First-principles data

Calculations on the etch step (*O)SiF3 + HBr(g) → *OH + SiBrF3(g) (HBr breaking the last Si-O back bond; once the site has reacted with 2 HF) on OH-terminated amorphous SiO2 (4.1 OH nm⁻²) (at the silicon atom originally bound to fluorine at 1.56, 1.57 and 1.57 Å and to oxygen at 1.60 Å, with the 1.60 Å bond being cleaved, 1.45 nm² slab model) with transition-state theory on r2SCAN+rVV10 (remark: this method missed its lab check on barriers; a lower path may exist; one patch of a glass that a learned potential made; one site of one small amorphous model; the surface is metastable, as it has a lower form) yield a base-10 logarithm of the reaction rate in s⁻¹ per unoccupied site, starting from the gaseous reactant at 1 Torr and 25 °C of -13.6, a base-10 logarithm of the reaction rate in s⁻¹ per unoccupied site, starting from the gaseous reactant at 1 Torr and 250 °C of -7.0, a base-10 logarithm of the reaction rate in s⁻¹ per unoccupied site, starting from the gaseous reactant at 1 Torr and 600 °C of -3.3, a base-10 logarithm of the first-order rate constant in s⁻¹ for reaction of the adsorbed reactant at 25 °C of -9.7, a base-10 logarithm of the first-order rate constant in s⁻¹ for reaction of the adsorbed reactant at 250 °C of -0.5 and a base-10 logarithm of the first-order rate constant in s⁻¹ for reaction of the adsorbed reactant at 600 °C of 4.3.

With ωB97M-V//ωB97X-D3(BJ), we obtain for the gas-phase dissociation Rh(EtCp)(CO)2⁺ → Rh(EtCp)(CO)⁺ + CO (remark: not checked against measurements; far from the other functionals) a ΔE of dissociation at 0 K of 1.57 eV.

With rev-vdW-DF2, we obtain for the reaction Ru(PhEt)(chd)* → Ru(PhEt)* + chd* on Ru(0001) precovered with 5.0 H per nm² (1.59 nm² cell, PhEt: ethylbenzene, chd: 1,3-cyclohexadiene) (remark: this method missed its lab check on clean surfaces' barriers; the search may have missed a lower arrangement of the layer; no saddle, and the path may rise further) an energy of the highest point on the proposed path relative to the adsorbed reactant of 3.07 eV and a barrier along the proposed path, relative to the gas-phase reactant of 1.20 eV.

Calculations on the asymmetric 52.2° grain boundary (3 -4 0)/(2 -11 10) (Σ75) in fcc Rh with RPBE (remark: not checked against measurements) yield a γGB of 1.38 J m-2.